First-principles data

With DFT-PBEsol, we obtain for CrFrSe2(11-20) [No. 166] (5.8 Å film) a largest spin moment on one atom of 3.023 μB.

Calculations on Be2SSe4Zn3 [No. 8] with DFT-PBEsol (remark: doubtful) yield a hole mass (harmonic mean over directions) of 0.350 m_e.